| formula | symmetry | functional | remark | calculated energy difference ΔE (absorption onset minus band gap) [eV] | direct absorption edge (α = 10 μm⁻¹) [eV] | linear absorption coefficient (direct transitions, 589 nm) [per μm] | η_max of an ideal 0.5 μm thick solar cell (direct transitions only) [%] |
|---|---|---|---|---|---|---|---|
| K3Ce3HfS8 | R-3m | r²SCAN+rVV10 shifted to the HSE06 gap | - | 0.13 | 5.21 | 0.00 | 6.1 |
| Dy1 Se4 Tb1 Tl2 | P2/m | r²SCAN+rVV10 shifted to the HSE06 gap | 4f levels left out | 1.16 | 3.46 | 0.00 | 3.6 |